[PBEsol+U] Li2NbVF6 (space group R3) (remark: doubtful: it includes the strain energy of another functional's geometry): formation energy referenced to the R3c phases of LiVF₃ and LiNbF₃ = 338.4 meV/atom